{"formula": "bare Ru(0001)", "case": "phenol adsorbed, 1.01 nm² cell", "xc": "r2SCAN+rVV10", "shortest adsorbate–surface C–Ru distance (C of the adsorbate, Ru of the surface) [Å]": 2.16, "maximum C–C bond extension Δr/r0 in the molecule on adsorption [%]": 4, "Bader charge of the adsorbate [e]": -0.35}
{"formula": "amorphous RuO2 film on Ru(0001) bearing 3.8 OH/nm² (model of the native oxide on Ru)", "case": "tricarbonyl(trimethylenemethane)ruthenium adsorbed, slab cell with a surface area of 1.57 nm²", "xc": "r2SCAN+rVV10", "remark": "includes a change of the surface's moments; one patch of a glass that a learned potential made; the adsorbed molecule has a nearly broken bond", "shortest adsorbate–surface C–Ru distance (C of the adsorbate, Ru of the surface) [Å]": 1.89, "shortest adsorbate–surface Ru–O distance (Ru of the adsorbate, O of the surface) [Å]": 1.97, "max. Δd/d0 of the molecule's Ru-C bonds on adsorption [%]": 44, "Bader charge of the adsorbate [e]": 0.23}